According to DFT (LDA), CuNi₃Sn₂Bi intermetallic [Cm] has a density of states within about 0.2 eV of the Fermi level of 0.509 states/eV per atom.